When the reaction Ge (adatom) + Al (top layer) → Ge (top layer) + Al (adatom) (incorporation of an adatom) on clean AlN(11-20) (1.07 nm² cell) is calculated with ωB97M-V//r²SCAN+rVV10 (remark: not checked against measurements), the incorporation energy (negative if favourable) is 1.20 eV. When pyrrole adsorbed on Ir(111), with a quarter layer of O in fcc hollows (2×2) (coverage 0.98 per nm², intact) is calculated with rev-vdW-DF2 (remark: not checked against measurements; a bond of the surface opens), the adsorption energy (negative if bound) is -1.91 eV. When the mean line of the regular O atoms inside the amorphous Al2O3 in a stack of Al2O3 on In0.5Ga0.5As(001) with As termination is calculated with HSE06 ΔSCF (remark: one small model of the interface; the alloy is an ordered stand-in), the core-level O 1s binding energy (from the valence band maximum of In0.5Ga0.5As, calibrated to one measured line) is 532.14 eV. We ran RPBE//rev-vdW-DF2 on N(CH3)2 adlayer on Si-terminated C54-TiSi2(111) (surface cell area 1.36 nm²) (remark: not checked against measurements) and found that its mean formation energy per adsorbate (0.7 per nm², against CH4(g), NH3(g) and H2(g)) is 2.11 eV, its mean formation energy per adsorbate (2.2 per nm², against CH4(g), NH3(g) and H2(g)) is 2.12 eV, its mean formation energy per adsorbate (2.9 per nm², against CH4(g), NH3(g) and H2(g)) is 2.13 eV, its mean formation energy per adsorbate (3.7 per nm², against CH4(g), NH3(g) and H2(g)) is 2.21 eV and its mean formation energy per adsorbate (5.1 per nm², against CH4(g), NH3(g) and H2(g)) is 2.59 eV. We ran TASK on r²SCAN geometries on Si (Fd-3m) doped with 0.781 at.% substitutional Ga (3.9×10²⁰ cm⁻³) (neutral dopants arranged periodically, fixed undoped r2SCAN cell, without spin-orbit interaction) (remark: the same calculation in HSE06 missed its lab check) and found that its computed change in the band gap (undoped host with as many holes in jellium) is 0.009 eV, its optical effective mass (undoped host with as many holes in jellium) is 0.314 m_e and its unscreened plasma energy (undoped host with as many holes in jellium) is 1.30 eV. We ran HSE06 hybrid DFT on a complex of a substitutional boron impurity at the silicon site and a vacancy on the oxygen sublattice in α-quartz SiO2 (energetically preferred configuration in each charge state) (remark: the pair may not be bound; the supercell may bias an open shell's anisotropy; not checked against measurements) and found that its transition level above the valence band top at a hydrostatic volume change of -1.5% (0/-1) is 5.290 eV, its transition level above the valence band top at a hydrostatic volume change of +1.5% (0/-1) is 5.384 eV, its transition level above the valence band top at -2% biaxial strain in the (001) plane (0/-1) is 5.273 eV, its transition level above the valence band top at +2% biaxial strain in the (001) plane (0/-1) is 5.430 eV, its transition level above the valence band top at -1% strain under uniaxial stress along [100] in the most favourable orientation (0/-1) is 5.301 eV and its transition level above the valence band top at +1% strain under uniaxial stress along [100] in the most favourable orientation (0/-1) is 5.337 eV. We ran r2SCAN meta-GGA on an O atom (bonded to 1 Ga and 2 Zn; 2.86 Å from the defect) at an O vacancy holding two H (charge +2; as one H on metal and a hydroxyl; the missing O was bonded to 3 In and 1 Zn; nearest metals Zn at 1.7 Å, In at 2.2 Å, In at 2.3 Å, In at 2.5 Å and Zn at 3.0 Å) in InGaZnO4 in the amorphous state (remark: not checked against measurements; a learned potential made the glass; without the cell's charged background, about 0.2 eV higher per unit of positive charge; with the core hole its sign may differ) and found that its initial-state O 1s binding-energy shift (relative to its element's mean in the defect-free film) is 0.31 eV and its initial-state O 1s binding-energy shift (relative to the same atom without the defect) is -0.11 eV. When interstitial Li in HfZrO4 (P-1) (an ordered alloy, with the pure elements as reservoirs) is calculated with rev-vdW-DF2 with HSE06 band edges (remark: a lower state may be missing; not checked against measurements), the formation energy with Fermi level in mid gap is -1.11 eV and the most stable charge with Fermi level in mid gap is 1 e. We ran DD-PBE0 on N_O in amorphous In-Ga-Zn-O (In:Ga:Zn = 3:1:2) (O site with Ga–O = 1.95 Å and In–O = 2.08, 2.19, 2.27 Å before defect formation, EF = E_CBM, chemical potentials from ½N2 and ½O2) (remark: a learned potential made the glass; not checked against measurements, and a related check on crystals missed; one site in one model) and found that its formation energy (charge +1) is 5.03 eV and its formation energy (charge -1) is 3.23 eV. We ran r²SCAN+rVV10 on one CO2 molecule in BPSG (Si28B6P4O75 model, Si:B:P = 14:3:2) (TS at the diffusion bottleneck of one supercell, ring containing 4 Si, 1 B, 2 P and 7 O, centred 1.7 Å from the nearest atom of the undistorted network, closest approach C···O 2.40 Å) (remark: the glass is a bond-switching model) and found that its Bader charge of the molecule is -0.04 e, its longest bond length in the molecule is 1.170 Å, its largest displacement of an atom of the glass is 0.73 Å and its strain energy of the glass is 0.85 eV. We ran r2SCAN meta-GGA on a free-standing (0001) nanofilm (thickness 1.07 nm) of Ru (P6_3/mmc, #194) (5 atomic layers thick, top surface covered by an ordered nitrogen overlayer at 7.9 atoms nm⁻², T = 300 K, current ∥ [11-20], from atomic-sphere projections) and found that its share of the ballistic conductance (on the adsorbed N) is 1.5 %, its share of the ballistic conductance (layer 1 from the top) is 19.4 %, its share of the ballistic conductance (layer 2 from the top) is 19.2 %, its share of the ballistic conductance (layer 3 from the top) is 17.6 %, its share of the ballistic conductance (layer 4 from the top) is 17.0 % and its share of the ballistic conductance (layer 5 from the top) is 25.3 %. We ran scalar-relativistic Hartree-Fock on an isolated system of one neutral carbon atom and one neutral lanthanum atom (pair energy minus the sum of the isolated-atom energies, lowest state found) (remark: not checked against measurements) and found that its interaction energy (1 Å apart) is 61.72 eV, its interaction energy (1.1 Å apart) is 37.60 eV, its interaction energy (1.2 Å apart) is 22.26 eV, its interaction energy (1.3 Å apart) is 12.54 eV, its interaction energy (1.4 Å apart) is 6.585 eV and its interaction energy (1.5 Å apart) is 2.967 eV. We ran rev-vdW-DF2 on r²SCAN+rVV10 geometries on the reaction Al-N + H2 → Al-H + H-N of one molecule with one Al-N bond in AlN in the amorphous state (one 2.04 Å bond, chosen for its low-lying saddle point, between the attacked Al (bonded to 4 N) and the leaving N (bonded to 4 Al, at 87°, 114° and 116° to the bond)) (remark: not checked against measurements; a learned potential made the glass; the search is unsure in glasses with a metal) and found that its energy of the molecule beside the bond before it reacts (relative to the free gas and the empty glass) is 0.45 eV. When an ordered monolayer of the thiol C2H6S (R-SH → RS* + ½ H2, R = ethyl) on pristine W(110) (molecules packed at 3.54 per nm², 1 to a cell) is calculated with r²SCAN+rVV10 on rev-vdW-DF2 geometries (remark: this kind of calculation missed its lab check; such changes were mostly too negative), the change in work function on coating is -2.02 eV. We ran r²SCAN+rVV10 on the reaction P=O + HF → P(F)-OH of one molecule with one P=O bond in Si32P4O74 model of phosphosilicate glass with one phosphorus atom per eight silicon atoms (at one 1.45 Å bond picked as typical, with the attacked P bonded to O at 1.45, O at 1.57, O at 1.57 and O at 1.58 Å, and the double bond's O to 1 P, with the molecule beside it, before it reacts) (remark: the glass is a bond-switching model) and found that its distance from the attacked P to the double bond's O is 1.46 Å, its distance from the attacked P to the molecule's F is 3.84 Å, its distance from the molecule's F to the transferred H is 0.97 Å and its distance from the double bond's O to the transferred H is 1.54 Å. When the gas-phase reaction Al(Me-amd)(CH3)2 → Al(CH3)2 + Me-amd (Me-amd: N,N'-dimethylacetamidinate) is calculated with ωB97M-V//PBE0-D3(BJ) (remark: not checked against measurements), the reaction enthalpy at 298 K is 505.5 kJ/mol. When deposition of solid Mo from gaseous MoI4 and HCHO by MoI4 + 2 HCHO → Mo + 2 CO + 4 HI, with all other species gaseous is calculated with RPBE//rev-vdW-DF2 (remark: this method missed its lab check, putting depositions too far uphill), the electronic reaction energy is 1.83 eV, the reaction free energy with each gas at 1 bar (200 °C) is -0.44 eV, the reaction free energy with each gas at 1 bar (300 °C) is -0.82 eV and the reaction free energy with each gas at 1 bar (400 °C) is -1.20 eV. We ran HSE06 (partly with r²SCAN force constants) + T-matrix and Boltzmann transport on a substitutional titanium impurity at the zinc site in wurtzite ZnO (P6_3mc, #186) (defects of charge +2 at 1 × 10²⁰ cm⁻³, no scattering by free electrons or holes) (remark: the same calculation in r2SCAN missed its lab check on dopants that give free carriers; the defect's scattering is probably a little low) and found that its mean phonon-defect scattering rate (1.5 THz) is 1.2 ns⁻¹, its mean phonon-defect scattering rate (2 THz) is 3.8 ns⁻¹, its mean phonon-defect scattering rate (3 THz) is 39 ns⁻¹ and its mean phonon-defect scattering rate (4 THz) is 59 ns⁻¹. When the reaction AsH3 → AsH2* + H* on Si0.5Ge0.5(100)-(2×1), with one Cl on each dimer atom (1.22 nm² cell) is calculated with HSE06-D3(BJ)//r²SCAN+rVV10 (remark: not checked against measurements; one random arrangement of the alloy), the reaction energy (from the separated reactants to the adsorbed products) is 0.09 eV. When a substitutional arsenic impurity at the carbon site in Si2CN4 (Aea2, #41) is calculated with HSE06 hybrid DFT (remark: this charge state isn't settled), the distance from the As atom to its nearest neighbour, N (charge -3) is 1.70 Å and the displacement of the As atom from the lattice site (charge -3) is 0.97 Å. We ran transition-state theory with Eckart tunneling on PW6B95-D3(BJ)//ωB97X-D3(BJ) on the gas-phase reaction HfCp2Cl2 + Si(OH)(CH3)(OSiH3)2 → Hf(OSi(CH3)(OSiH3)2)Cp2Cl + HCl (second reactant: a molecular model of a silanol beside a methyl; surface modeled: a low-k organosilicate) (remark: not checked against measurements; overstated, as the saddle lies below the reactants) and found that its log10 of the rate constant in cm³ molecule⁻¹ s⁻¹ (100 °C, high-pressure limit) is -16.2, its log10 of the rate constant in cm³ molecule⁻¹ s⁻¹ (200 °C, high-pressure limit) is -16.6, its log10 of the rate constant in cm³ molecule⁻¹ s⁻¹ (300 °C, high-pressure limit) is -16.8 and its log10 of the rate constant in cm³ molecule⁻¹ s⁻¹ (400 °C, high-pressure limit) is -16.9. When tetrakis(dimethylamido)hafnium adsorbed on a full inhibitor layer of (diethylamino)trimethylsilane (bound by SiMe3(NEt2) + H* → SiC3H9* + C4H11N; 2.5 per nm²) on amorphous HfO2 with 6.7 OH per nm² (1.19 nm² cell, gas at 10 Pa) is calculated with transition-state theory on HSE06-D3(BJ)//r²SCAN+rVV10 (remark: not checked against measurements; one patch of a glass that a learned potential made; with estimated vibrations), the log10 of the equilibrium fractional coverage by the intact molecule, ignoring reactions (250 °C) is -6.4. When gaseous AlMe3(AsH3) is calculated with PBE0-D3(BJ), the Al-C distance (centre to ligand) is 1.973 Å, the Al-As distance (centre to ligand) is 2.713 Å, the intrinsic atomic orbital charge on the central Al is 0.98 e and the Bader charge on the central Al is 2.30 e. When Rh(100) surface is calculated with DFT (PBEsol), the work function is 5.2 eV.